DFT results

## NO adsorbed on Si/Ti-terminated Ti$_{5}$Si$_{3}$(0001), slab area 1.44 × 10⁻¹⁴ cm² per cell
rev-vdW-DF2 results
remark: the program warned about an electronic state
work function at a coverage of 6.9 per nm²: 6.10 eV
average Bader charge per adsorbate at a coverage of 6.9 nm⁻²: -1.60 e

## Ir(100) + 10.2 S/nm² (adsorbed on the bare surface), periodic surface cell, 1.18 nm² in area
RPBE//r2SCAN+rVV10 results
remark: r2SCAN+rVV10 missed its lab check on level shifts
WF: 4.94 eV
ΔWF vs. unmodified surface: -0.46 eV